Calculated properties

We ran r²SCAN+rVV10 on wurtzite GaN co-doped with Ca (8.33% of cation sites) and Zr (8.33% of cation sites) ((0001) film, εxx = εyy = +2%, single SQS cell (Ga40Ca4Zr4N48)) and found that its mean BEC of Ga perpendicular to c is 2.71 e, its mean Born effective charge of gallium parallel to the c axis is 2.80 e, its mean BEC of Ca perpendicular to c is 2.14 e, its mean Born effective charge of calcium parallel to the c axis is 2.42 e, its mean BEC of Zr perpendicular to c is 3.82 e and its mean Born effective charge of zirconium parallel to the c axis is 4.48 e.

We ran r²SCAN on an O atom (bonded to 1 In, 1 Ga and 2 Zn; 2.80 Å from the defect) at an O vacancy holding one H (charge -1; as H on metal; the missing O was bonded to 2 In and 1 Zn; nearest metals In at 2.0 Å, In at 2.1 Å, Zn at 2.4 Å, Ga at 2.8 Å and Ga at 2.9 Å) in glassy InGaZnO4 (remark: not checked against measurements; a learned potential made the glass; metals trap two of the electrons, and in HSE06 such forms are almost never as stable as charge +1; without the cell's charged background, about 0.2 eV higher per unit of positive charge; with the core hole its sign may differ) and found that its initial-state contribution to the O 1s binding energy shift from the average over O atoms in the defect-free film is -0.03 eV and its initial-state O 1s core-level shift (CLS) from the same atom's binding energy in the pristine structure is 0.02 eV.